## CdBeSe2 (I-42d), temperature: 600, bands: hse06, carriers: electrons, doping: 19
AMSET without the carriers' screening of phonons (r²SCAN's bands fitted to HSE06's, with spin-orbit coupling) results
thermoelectric power from AMSET for 10¹⁹ electrons/cm³ at 600 K: -187 uV/K
AMSET power factor at 600 K and optimal electron doping: 3.7 μW/(cm K²)
n-type PF_max at 600 K (AMSET, best axis): 4.0 μW/(cm K²)
thermoelectric power factor (PF) anisotropy ratio, best/worst axis, with electron doping optimised for the best axis (AMSET, T = 600 K): 1.3
maximum figure of merit zT under electron doping at 600 K using an assumed lattice thermal conductivity: 0.19

## Cs₃NaS₂ (No. 11), temperature: 600, bands: hse06, carriers: electrons, doping: 19
AMSET without the carriers' screening of phonons (r²SCAN's bands fitted to HSE06's, with spin-orbit coupling) results
thermoelectric power from AMSET for 10¹⁹ electrons/cm³ at 600 K: -261 uV/K
AMSET power factor at 600 K and optimal electron doping: 1.8 μW/(cm K²)
n-type PF_max at 600 K (AMSET, best axis): 2.3 μW/(cm K²)
thermoelectric power factor (PF) anisotropy ratio, best/worst axis, with electron doping optimised for the best axis (AMSET, T = 600 K): 1.8
maximum figure of merit zT under electron doping at 600 K using an assumed lattice thermal conductivity: 0.10

## In2Te2S (Cc), temperature: 600, bands: hse06, carriers: electrons, doping: 19
AMSET without the carriers' screening of phonons (r²SCAN's bands fitted to HSE06's, with spin-orbit coupling) results
thermoelectric power from AMSET for 10¹⁹ electrons/cm³ at 600 K: -196 uV/K
AMSET power factor at 600 K and optimal electron doping: 5.5 μW/(cm K²)
n-type PF_max at 600 K (AMSET, best axis): 13.2 μW/(cm K²)
thermoelectric power factor (PF) anisotropy ratio, best/worst axis, with electron doping optimised for the best axis (AMSET, T = 600 K): 2.5
maximum figure of merit zT under electron doping at 600 K using an assumed lattice thermal conductivity: 0.20

## In2AlSb3 (I-4m2)
AMSET without the carriers' screening of phonons (r²SCAN's bands fitted to HSE06's, with spin-orbit coupling) results
thermoelectric power from AMSET for 10¹⁹ electrons/cm³ at 600 K: -116 uV/K
Fröhlich scattering rate for electrons in the pristine material at 600 K: 9.8 per ps
Fröhlich scattering fraction for electrons in the impurity-free crystal at 600 K: 89 %

## GeMg₂N₄Si (No. 7), temperature: 600, bands: hse06, carriers: electrons, doping: 19
AMSET without the carriers' screening of phonons (r²SCAN's bands fitted to HSE06's, with spin-orbit coupling) results
thermoelectric power from AMSET for 10¹⁹ electrons/cm³ at 600 K: -204 uV/K
AMSET power factor at 600 K and optimal electron doping: 3.0 μW/(cm K²)
n-type PF_max at 600 K (AMSET, best axis): 3.1 μW/(cm K²)
thermoelectric power factor (PF) anisotropy ratio, best/worst axis, with electron doping optimised for the best axis (AMSET, T = 600 K): 1.0
maximum figure of merit zT under electron doping at 600 K using an assumed lattice thermal conductivity: 0.16

## Ag₂In₂SeTe₃ (No. 5)
AMSET without the carriers' screening of phonons (r²SCAN's bands fitted to HSE06's, with spin-orbit coupling) results
thermoelectric power from AMSET for 10¹⁹ electrons/cm³ at 600 K: -122 uV/K
Fröhlich scattering rate for electrons in the pristine material at 600 K: 34.7 per ps
electrical conductivity at an electron concentration of 10¹⁹ cm⁻³ and 600 K (AMSET): 418 S/cm

## PbSb₂Te₄ (No. 166)
AMSET without the carriers' screening of phonons (r²SCAN's bands fitted to HSE06's, with spin-orbit coupling) results
thermoelectric power from AMSET for 10¹⁹ electrons/cm³ at 600 K: -199 uV/K
Fröhlich scattering rate for electrons in the pristine material at 600 K: 47.7 per ps
Fröhlich scattering fraction for electrons in the impurity-free crystal at 600 K: 92 %
electrical conductivity at an electron concentration of 10¹⁹ cm⁻³ and 600 K (AMSET): 347 S/cm

## Sb₂Te₃ (No. 62)
AMSET without the carriers' screening of phonons (r²SCAN's bands fitted to HSE06's, with spin-orbit coupling) results
thermoelectric power from AMSET for 10¹⁹ electrons/cm³ at 600 K: -376 uV/K
Fröhlich scattering rate for electrons in the pristine material at 600 K: 101.0 per ps

## AsGe₂P₃Zn₂ (No. 5)
AMSET without the carriers' screening of phonons (r²SCAN's bands fitted to HSE06's, with spin-orbit coupling) results
thermoelectric power from AMSET for 10¹⁹ electrons/cm³ at 600 K: -421 uV/K
Fröhlich scattering rate for electrons in the pristine material at 600 K: 20.0 per ps

## PtSnTe (P213)
AMSET without the carriers' screening of phonons (r²SCAN's bands fitted to HSE06's, with spin-orbit coupling) results
thermoelectric power from AMSET for 10¹⁹ electrons/cm³ at 600 K: -85 uV/K
Fröhlich scattering rate for electrons in the pristine material at 600 K: 26.4 per ps
Fröhlich scattering fraction for electrons in the impurity-free crystal at 600 K: 92 %
electrical conductivity at an electron concentration of 10¹⁹ cm⁻³ and 600 K (AMSET): 228 S/cm

## HgMgSe₂ (No. 31), temperature: 600, bands: hse06, carriers: electrons, doping: 19
AMSET without the carriers' screening of phonons (r²SCAN's bands fitted to HSE06's, with spin-orbit coupling) results
thermoelectric power from AMSET for 10¹⁹ electrons/cm³ at 600 K: -158 uV/K
AMSET power factor at 600 K and optimal electron doping: 2.6 μW/(cm K²)
n-type PF_max at 600 K (AMSET, best axis): 3.0 μW/(cm K²)
thermoelectric power factor (PF) anisotropy ratio, best/worst axis, with electron doping optimised for the best axis (AMSET, T = 600 K): 1.3
maximum figure of merit zT under electron doping at 600 K using an assumed lattice thermal conductivity: 0.14

## Ag₂BeSiTe₄ (No. 121)
AMSET without the carriers' screening of phonons (r²SCAN's bands fitted to HSE06's, with spin-orbit coupling) results
thermoelectric power from AMSET for 10¹⁹ electrons/cm³ at 600 K: -315 uV/K
Fröhlich scattering rate for electrons in the pristine material at 600 K: 53.6 per ps

## BeP₄Si₂Zn (No. 121), temperature: 600, bands: hse06, carriers: electrons, doping: 19
AMSET without the carriers' screening of phonons (r²SCAN's bands fitted to HSE06's, with spin-orbit coupling) results
thermoelectric power from AMSET for 10¹⁹ electrons/cm³ at 600 K: -356 uV/K
AMSET power factor at 600 K and optimal electron doping: 40.5 μW/(cm K²)
n-type PF_max at 600 K (AMSET, best axis): 46.7 μW/(cm K²)
thermoelectric power factor (PF) anisotropy ratio, best/worst axis, with electron doping optimised for the best axis (AMSET, T = 600 K): 1.7
maximum figure of merit zT under electron doping at 600 K using an assumed lattice thermal conductivity: 0.91

## MgCdTe2 (I-42d), temperature: 600, bands: hse06, carriers: electrons, doping: 19
AMSET without the carriers' screening of phonons (r²SCAN's bands fitted to HSE06's, with spin-orbit coupling) results
thermoelectric power from AMSET for 10¹⁹ electrons/cm³ at 600 K: -168 uV/K
AMSET power factor at 600 K and optimal electron doping: 3.7 μW/(cm K²)
n-type PF_max at 600 K (AMSET, best axis): 3.7 μW/(cm K²)
thermoelectric power factor (PF) anisotropy ratio, best/worst axis, with electron doping optimised for the best axis (AMSET, T = 600 K): 1.1
maximum figure of merit zT under electron doping at 600 K using an assumed lattice thermal conductivity: 0.19

## Ag₂SnTe₄Zn (No. 82)
AMSET without the carriers' screening of phonons (r²SCAN's bands fitted to HSE06's, with spin-orbit coupling) results
thermoelectric power from AMSET for 10¹⁹ electrons/cm³ at 600 K: -204 uV/K
Fröhlich scattering rate for electrons in the pristine material at 600 K: 25.8 per ps

## LiO₆SbTe (No. 146), temperature: 600, bands: hse06, carriers: electrons, doping: 19
AMSET without the carriers' screening of phonons (r²SCAN's bands fitted to HSE06's, with spin-orbit coupling) results
thermoelectric power from AMSET for 10¹⁹ electrons/cm³ at 600 K: -260 uV/K
AMSET power factor at 600 K and optimal electron doping: 2.0 μW/(cm K²)
n-type PF_max at 600 K (AMSET, best axis): 2.6 μW/(cm K²)
thermoelectric power factor (PF) anisotropy ratio, best/worst axis, with electron doping optimised for the best axis (AMSET, T = 600 K): 1.5
maximum figure of merit zT under electron doping at 600 K using an assumed lattice thermal conductivity: 0.11